With DFT-PBE, we obtain for Li2Ni12As7 in P-6 a lattice constant a of 9.352 angstrom and a lattice parameter c of 3.686 angstrom.
Calculations on KLaNb2Se6 in P4/mmm with SevenNet-l3i5 (machine-learned potential) yield a volume per atom of 27.0 Å³ per atom.
Calculations on zinc-blende SiGe in F-43m with RPBE yield a calculated band gap of 0.72 eV. Measurements on Si0.5Ge0.5 (alloy, amorphous) find an optical gap of 1.45 eV (film, hydrogenated a-Si,Ge:H, about 50 at.% Ge, glow discharge, Tauc plot).
With DFT-PBEsol, we obtain for TiZrPb$_2$O$_6$ in P4mm, no. 99 (+0.75% uniaxial strain parallel to [100]) a volume per atom of 13.4 Å³ per atom.
Calculations on wurtzite AlAs with DFT-PBE yield a lowest optical-branch frequency at the BZ center (negative for an imaginary mode) of 70.62 cm^-1.
Calculations on Ni$_{12}$Cr$_2$P$_7$ in P-6, no. 174 with DFT-PBE yield a net magnetic moment μ of 0.19 μB/atom.
Calculations on Mo4Te3S5 in Cm (-1.5% biaxial strain in the (100) plane) with PBE+D3(BJ) yield a ΔE vs. the undeformed cell of 6.573 meV per atom and a mean in-plane stress (negative in compression) of -3.448 GPa.
Calculations on HfGeSiN4 in Cm with PET-OMAD-S (machine-learned potential) yield a formation energy from the elements of -0.82 eV/atom.
Calculations on anti-CdCl2-type Cs2O in R-3m with DFT-PBEsol (remark: without LO-TO splitting) yield a top zone-centre optical mode of 287 cm^-1.
Calculations on NbTa$_2$MnO$_8$ in Imm2, no. 44 with DFT-r2SCAN (remark: not the ground state) yield an average DOS within approximately ±0.4 eV of the Fermi level of 0.150 states/eV per atom, a spin polarization near the Fermi level of -60.03 % and a maximum site-projected spin moment of 3.913 Bohr magnetons.
With DFT-PBEsol, we obtain for Ni$_2$Pt$_3$Co$_2$Fe in P4mm, no. 99 a net magnetic moment μ of 1.06 μB/atom.
Calculations on Hg2Zn2S3Se in P3m1 with DFT-PBEsol yield a crystallographic density D$_x$ of 6.363 g/cc, a mean nearest-neighbour distance of 2.406 angstrom, a lattice constant a of 4.008 angstrom and an average Hg-site bond length (4 nearest neighbors) of 2.535 angstrom.
Calculations on VSr$_3$O$_4$ in Pm-3m, no. 221 with DFT-r2SCAN yield a formation energy from the elements of -2.58 eV/atom.
Calculations on SnBaTe$_2$ in R-3m, no. 166 with revPBE yield a calculated band gap of 1.36 eV.
With MS2, we obtain for CaAl2HfO6 in P4/mmm (remark: doubtful: it includes the strain energy of another functional's geometry) a formation energy from the elements of -2.96 eV/atom.
With DFT-PBEsol, we obtain for AuPdGe$_2$ in Pmn2$_1$, no. 31 a volume per atom of 17.3 Å³ per atom.